Simulation summary

Compound  Symmetry  Functional  DOS near EF (about ±0.2 eV) [states/eV per atom]
FeNb8  I4/mmm  DFT (PBEsol)  0.935